Computed values

HSE run on Ni6 Pt5 V1 in Immm, neutral vacant Pt site (Va(Pt)) (site 3 of 3), 36-atom cell finished: density of states within about 0.4 eV of the Fermi energy = 0.757 states/eV per atom
PET-OMat-S (machine-learned potential) run on SrZrPI in R3m finished: bulk elastic modulus = 44 GPa
r²SCAN run on Co1 Ni2 Pt1 Si5(11-20) surface in P3m1, 3.7 Å film finished: nearest-neighbor distance averaged over all atoms = 2.253 Å, geometric slab thickness excluding atomic radii = 2.855 Å, closest atom–atom distance = 2.211 Å
GGA-PBEsol run on La3PdSn3Ge2 in P-62m finished: lowest zone-centre optic mode frequency (negative when imaginary) = -33.57 cm⁻¹
GGA-PBEsol run on Pd2SnP in Pnma finished: density of states within about 0.4 eV of the Fermi energy = 0.304 states/eV per atom
GGA-PBEsol run on Ag1 Cu1 F3(100) surface in Pnma, 8.3 Å film (remark: doubtful: the cells may differ in a second way, such as a distortion that only some of them made, so their differences needn't come from the stated change) finished: closest atom–atom distance = 1.838 Å
GGA-PBEsol run on Hf3 Pd1 Sb2 Zr3 in P31m, neutral vacant Zr site (Va(Zr)), 27-atom cell, from the pure elements finished: E_f = 3.11 eV
evGW@r²SCAN run on InGaPAs in P-4m2, Sb substituting for P (next to 4 In), 1 in 8 finished: calculated maximum bandgap in the neighbourhood of the Fermi energy = 1.026 eV, calculated energy gap between occupied and unoccupied states = 1.026 eV
DFT-LDA run on Ge2 Ni3(0001) surface in R-3m, 12.2 Å film (remark: doubtful: it includes the strain energy of another functional's geometry) finished: surface formation energy = 1.75 J m⁻²
HSE run on Au1 In4 Ir1 Sr2 in Amm2 finished: calculated E_gap = 0.00 eV
PBEsol+DMFT run on Heusler MnCo2Si in Fm-3m, substitutional Be impurity at the Co site (Be(Co)), 1 in 16 finished: largest paramagnetic-state d-shell local moment at long times = 3.273 Bohr magnetons, largest instantaneous d-shell magnetic moment = 3.478 Bohr magnetons
GGA-PBEsol run on wolframite InNbO4, substitutional Fe impurity at the In site (Fe(In)), 1 in 4 finished: energy of substitution = 1.53 eV